{"compound": "α-SnO", "system": "potassium–hydrogen defect pair (K_Sn–H_i), charge 0, atom: K with 4 O at 2.60 to 2.79 Å, part of the defect", "method": "HSE06 ΔSCF on r2SCAN geometries", "remark": "such values missed their lab check, which had only other elements", "K 2p core-level shift with respect to K_Sn in the -1 charge state [eV]": 0.48}
{"compound": "transition state of the gas-phase reaction MoCp2 + SiH(OSiH3)3 → MoH(Si(OSiH3)3)Cp2", "system": "triplet path; second reactant: a molecular model of a hydride; surface modeled: silica", "method": "ωB97X-D3(BJ)", "breaking H–Si bond length [Å]": 1.51, "order of the breaking hydrogen-silicon bond from Mayer analysis": 0.74, "length of the forming Mo–H bond [Å]": 2.12, "forming-bond Mo-H Mayer BO": 0.19, "length of the forming Mo–Si bond [Å]": 2.89, "forming-bond Mo-Si Mayer BO": 0.35}
{"compound": "zinc-blende GaAs", "space_group": "F-43m", "system": "N on As's site next to Zn on Ga's site, charge -1, atom: N with 3 Ga at 2.02 Å and 1 Zn at 2.12 Å, part of the defect", "method": "PBEsol ΔSCF on r2SCAN geometries", "remark": "such values missed their lab check; one k-point can split like atoms by about 0.3 eV", "N 1s core-level shift with respect to N_As in the 0 charge state [eV]": -0.46}
{"compound": "low-cristobalite SiO2(101) (single-silanol coverage: 4.9 nm⁻²)", "system": "band of the O-C stretch of CH3 bonded to O (one mode per cell) at the reacting site after the step O-HfCl3* + MeOH → O-HfCl2(OMe)* + HCl (earlier: HfCl4 binds at O-H and loses Cl as HCl), cell area 1.6 nm²", "method": "r2SCAN+rVV10", "remark": "the product may have lower forms", "d_avg of the bonds involved in the stretching mode [Å]": 1.418, "k∥ (Cartesian, interatomic, along the bond) [eV/Å²]": 20.4, "assigned motion's contribution to the vibrational band [%]": 72}
{"compound": "CH3CH(CH3)NH2* on Al-terminated NiAl(100)", "method": "optB88-vdW//rev-vdW-DF2", "remark": "the same calculation in rev-vdW-DF2 missed its lab check on binding energies", "harmonic Gibbs free energy of adsorption at 10 Pa and 200 °C [eV]": -0.26, "harmonic Gibbs free energy of adsorption at 10 Pa and 300 °C [eV]": -0.01, "harmonic Gibbs free energy of adsorption at 10 Pa and 400 °C [eV]": 0.24}
{"compound": "amorphous oxide of In and Zn in the atomic ratio 1:2", "system": "Zn atom (neighbours O at 1.87, 1.90, 2.02 and 2.23 Å; nearest metal Zn at 2.86 Å; 2.55 Å from the defect) at an O vacancy (charge +2; the missing O was bonded to 1 In and 3 Zn; nearest metals Zn at 1.8 Å, In at 2.5 Å, Zn at 2.5 Å, Zn at 2.6 Å and In at 3.3 Å)", "method": "r2SCAN ΔSCF", "remark": "not checked against measurements; a learned potential made the glass; includes a lasting rearrangement of the glass; without the cell's charged background, about 0.2 eV higher per unit of positive charge", "Zn 2p core-level shift (CLS) from the mean Zn binding energy in the pristine film [eV]": 0.37}
{"compound": "wurtzite InN", "space_group": "P63mc", "system": "Sr on In's site", "method": "r2SCAN meta-GGA", "number of unpaired spins in charge state 0": 1, "number of unpaired spins in charge state -1": 0.0, "on-site magnetic moment of Sr in the 0 charge state, integrated over the PAW sphere [μ_B]": 0.05}
{"compound": "the reaction PtF6(g) + 2 NH3(g) → Pt(s) + N2(g) + 6 HF(g)", "method": "rev-vdW-DF2", "remark": "this method missed its lab check, putting depositions too far uphill", "electronic energy of reaction [eV]": -6.89, "reaction Gibbs energy at 200 °C with all gaseous species at partial pressures of 1 bar [eV]": -9.72, "reaction Gibbs energy at 300 °C with all gaseous species at partial pressures of 1 bar [eV]": -10.26, "reaction Gibbs energy at 400 °C with all gaseous species at partial pressures of 1 bar [eV]": -10.81}